DFT results

We ran r²SCAN+rVV10//rev-vdW-DF2 on an adlayer of MoCp on Si-terminated hexagonal MoSi2(10-11) (slab cell with a surface area of 1.78 nm²) (remark: not checked against measurements; the surface itself rearranges; at best metastable in rev-vdW-DF2; may be too high, as it was run without spin; may be far too high, as forms that rebuild the surface were set aside) and found that its average formation energy per adsorbate at a coverage of 5.6 nm⁻², relative to bulk Mo and gas-phase CH4 and H2 is 6.49 eV.

We ran rev-vdW-DF2 on Si-terminated C49-TiSi2(021) (lattice parameters a < c < b) covered with atomic oxygen (slab cell with a surface area of 1.36 nm²) (remark: not checked against measurements; the surface itself rearranges; lies above a mixture of thinner and denser layers in rev-vdW-DF2) and found that its average formation energy per adsorbate with respect to O2 gas, 9.6 adsorbates/nm² is -3.63 eV and its average formation energy per adsorbate with respect to O2 gas, 11.1 adsorbates/nm² is -3.62 eV.

When N(CH3)2/Mo(110) (slab cell with a surface area of 1.12 nm²) is calculated with optB88-vdW//rev-vdW-DF2 (remark: the surface itself rearranges; a forced packing, past saturation), the adlayer formation energy per adsorbate at 7.1 nm⁻², from CH4(g), NH3(g) and H2(g) is 1.97 eV.